Task: estimate the DFT-r2SCAN result for Ti2Al3Ag3 in Pm, monoclinic (remark: doubtful: the cell and its end members may not have kept one structure).
Answer: energy of mixing from TiAg3 and TiAl3 in the P63/mmc structure -54.31 meV/atom